Al4AsSb3 in P-4m2 by DFT-PBEsol -> bulk modulus 58 GPa
SrPbCu2As2 in P-3m1 by DFT-PBEsol -> bulk modulus 69 GPa
Fe3Ir4Ga in P4/mmm by DFT-PBEsol -> bulk modulus 240 GPa
As2CoPd2Rh in P-4m2 by PET-OMat-S (machine-learned potential) -> bulk modulus 156 GPa
AgCu5 in Cmmm by EAM (force field) -> bulk modulus 109 GPa
CaCuGe2Mn in I-4m2 by PET-OMat-S (machine-learned potential) -> bulk modulus 70 GPa
Pt3TaZn2 in P4/mmm by DFT-PBEsol -> bulk modulus 216 GPa
AlAsSeZn in R3m by BEEF-vdW -> bulk modulus 59 GPa